CaAgScS3 (No. 11), H_i defect | HSE06 | (-1/+1) level relative to the valence band maximum 1.31 eV | (-1/+1) level's depth below the conduction band minimum 0.25 eV